DFT results

When the (0 1 0) surface of Th<sub>3</sub>NiPt<sub>2</sub> (#63) (without spin polarization) is calculated with r²SCAN, the surface energy is 1.13 J/m2.

When the (10-10) surface of ordered Ge<sub>0.125</sub>Si<sub>0.875</sub>C (#186) is calculated with r²SCAN (remark: may be polar), the surface energy is 3.07 J/m2.

When the (1 0 0) surface of Mg<sub>22</sub>SnTe<sub>24</sub> (#25) is calculated with r²SCAN (remark: may be polar), the surface energy is 0.43 J/m2.

When the (1 0 0) surface of Na<sub>12</sub>Nb<sub>4</sub>O<sub>15</sub>(O<sub>2</sub>) (#1) is calculated with r²SCAN (remark: may be polar), the surface energy is 1.10 J/m2.